Computed values

Task: estimate the G0W0@r²SCAN (with r²SCAN's spin-orbit coupling added) result for Sn8Si4TeSe5S10 in P1.
Answer: calculated G0W0+SOC direct band gap 2.39 eV and calculated direct QP gap minus fundamental QP gap (G_0W_0, SOC included) 0.02 eV

Task: estimate the G0W0@r²SCAN (with r²SCAN's spin-orbit coupling added) result for SnGe3O8 in Immm, #71.
Answer: calculated G0W0+SOC direct band gap 3.88 eV and calculated direct QP gap minus fundamental QP gap (G_0W_0, SOC included) 0.00 eV

Q: What does G0W0@r²SCAN (with r²SCAN's spin-orbit coupling added) give for In2MgTe4 in R-3m, #166?
A: The calculated G0W0+SOC direct band gap is 1.26 eV and the calculated direct QP gap minus fundamental QP gap (G_0W_0, SOC included) is 0.00 eV.

Task: estimate the G0W0@r²SCAN (with r²SCAN's spin-orbit coupling added) result for SrB2O4 in Pbcn.
Answer: calculated G0W0+SOC direct band gap 8.33 eV and calculated direct QP gap minus fundamental QP gap (G_0W_0, SOC included) 0.08 eV

Task: estimate the G0W0@r²SCAN result for 2H-SiC in P6_3mc, #186.
Answer: calculated G0W0+SOC direct band gap 5.40 eV and calculated direct QP gap minus fundamental QP gap (G_0W_0, SOC included) 1.89 eV

Q: What does G0W0@r²SCAN give for CaBeB2O5 in C2?
A: The calculated G0W0+SOC direct band gap is 9.06 eV and the calculated direct QP gap minus fundamental QP gap (G_0W_0, SOC included) is 0.51 eV.

Task: estimate the G0W0@r²SCAN (with r²SCAN's spin-orbit coupling added) result for SnTi2ZrRa4O12 in P6_3mc, #186.
Answer: calculated G0W0+SOC direct band gap 4.68 eV and calculated direct QP gap minus fundamental QP gap (G_0W_0, SOC included) 0.00 eV

Q: What does G0W0@r²SCAN (with r²SCAN's spin-orbit coupling added) give for NbBa2TlO6 in Fm-3m, #225?
A: The calculated G0W0+SOC direct band gap is 4.30 eV and the calculated direct QP gap minus fundamental QP gap (G_0W_0, SOC included) is 0.23 eV.

Q: What does G0W0@r²SCAN (with r²SCAN's spin-orbit coupling added) give for wurtzite BeTe?
A: The calculated G0W0+SOC direct band gap is 3.75 eV and the calculated direct QP gap minus fundamental QP gap (G_0W_0, SOC included) is 0.61 eV.

Q: What does G0W0@r²SCAN give for TiF2 in P6_3/mmc, #194?
A: The calculated G0W0+SOC direct band gap is 2.19 eV and the calculated direct QP gap minus fundamental QP gap (G_0W_0, SOC included) is 0.05 eV.

Q: What does G0W0@r²SCAN (with r²SCAN's spin-orbit coupling added) give for Be2ZnS3 in Imm2, #44?
A: The calculated G0W0+SOC direct band gap is 4.74 eV and the calculated direct QP gap minus fundamental QP gap (G_0W_0, SOC included) is 0.13 eV.

Task: estimate the G0W0@r²SCAN (with r²SCAN's spin-orbit coupling added) result for α-SrBr2.
Answer: calculated G0W0+SOC direct band gap 6.80 eV and calculated direct QP gap minus fundamental QP gap (G_0W_0, SOC included) 0.00 eV